DFT results

At the HSE06, on the structure from r2SCAN+rVV10 level, K2BrCl5 [P2_1/m] shows a high-frequency dielectric constant (HSE06) of 3.20.
According to HSE06, on the structure from r2SCAN, the thorium silver phosphide ThAg2P2 [P-3m1] has a high-frequency dielectric constant (HSE06) of 13.50.
According to HSE06, on the structure from r2SCAN, the cesium lithium tungsten oxide CsLiWO4 [I-4] has a high-frequency dielectric constant (HSE06) of 2.41.
At the HSE06, on the structure from r2SCAN+rVV10 level, Nowotny–Juza LiZnAs shows a high-frequency dielectric constant (HSE06) of 9.58.